{"compound": "C4H21NO6", "space_group": "P21/m", "method": "rVV10", "remark": "doubtful: the cell isn't fully relaxed; without LO-TO splitting", "top optical phonon [cm⁻¹]": 3313}
{"compound": "Sc1 Zr8", "space_group": "P6/mmm", "method": "PBEsol", "remark": "without LO-TO splitting", "top optical phonon [cm⁻¹]": 190}
{"compound": "CaAl2S4 (calcium thioaluminate)", "space_group": "I422", "system": "+0.8% uniaxial strain along [100]", "method": "r2SCAN", "hole mass (harmonic mean over directions) [m_e]": 1.161, "energy relative to the unstrained cell [meV/atom]": 0.124, "uniaxial stress, positive in tension [GPa]": 0.291}
{"compound": "URuAl5", "space_group": "P4/mmm", "method": "optB86b-vdW", "remark": "not the ground state", "calculated band gap [eV]": 0.00}
{"compound": "Ca1 F6 In1 V1", "space_group": "P312", "system": "+1% uniaxial strain along [0001]", "method": "HSE06", "calculated band gap [eV]": 3.43}
{"compound": "C10H10I4N2Zn", "space_group": "P21/c", "method": "HSE06+D3(BJ)", "remark": "doubtful: the cell isn't fully relaxed", "calculated smallest direct gap [eV]": 2.125, "hole mass (harmonic mean over directions) [m_e]": 6.024}
{"compound": "C1 N1 Nb1 Zr1", "space_group": "Pmma", "system": "+1% biaxial strain in the (001) plane, other dimensions held", "method": "HISS", "calculated band gap [eV]": 0.00}
{"compound": "Pt3 Ta1", "space_group": "Pm-3m", "method": "MS2", "energy of formation [eV per atom]": -0.56}